N2 Sn1 Sr1 (space group Pbca) by r2SCAN → ΔEf -0.47 eV atom⁻¹
Ca1 Mg2 Pt1 (space group Cmcm) by r2SCAN → ΔEf -0.68 eV atom⁻¹
Sb1 Sr2 Te1 (space group C2/m) by r2SCAN → ΔEf -1.55 eV atom⁻¹
Ca3 Na4 O9 Pb2 (space group C2/m) by r2SCAN → ΔEf -2.03 eV atom⁻¹
C2 Hf4 N1 Zn1 (space group R-3m) by r2SCAN → ΔEf -1.11 eV atom⁻¹
Ba1 K1 La1 O5 Ti1 (space group P4/nmm) by r2SCAN → ΔEf -3.06 eV atom⁻¹
Br3 Cd1 Tl1 (space group Pnma) by HSEsol → ΔEf -0.97 eV atom⁻¹
Au2 Ga2 Na1 (space group I4/mmm) by r2SCAN → ΔEf -0.30 eV atom⁻¹